crystal, space group, method, remark, surface energy [J/m2]
2H-LiNbS2(0001), -, r2SCAN, may be polar, 1.30
Cu2Ga5La(101), Immm, r2SCAN, -, 0.92